compound	symmetry	system	theory	remark	result
stannite Cu$_2$CdGeSe$_4$	-	Te-on-Se substitution, 1 in every 16 substituted	WC	doubtful: the k-points may have missed a band edge, or a crossing of bands	computed E$_{LUMO}$ − E$_{HOMO}$ 0.034 eV
MnCo$_2$	Fd$\bar{3}$m	Cr-on-Mn substitution, 1 in every 8 substituted	PBEsol	-	density of states within about 0.4 eV of the Fermi energy 1.254 states/eV per atom; spin polarisation near the Fermi level -21.34 %; total spin moment per cell 51.95 Bohr magnetons; maximum local spin moment 3.440 Bohr magnetons
PuPt	Cmcm	(001)-oriented surface, 4.2 Å thin film	PBEsol	-	net spin moment 2.78 μ_B/atom
CsKSr2STe2	Cm	-	PBEsol	doubtful: the cell and its end members may not have kept one structure	Cs$_2$Sr$_2$STe$_2$–K$_2$Sr$_2$STe$_2$ mixing energy (C2/m endmembers as reference) 7.685 meV per atom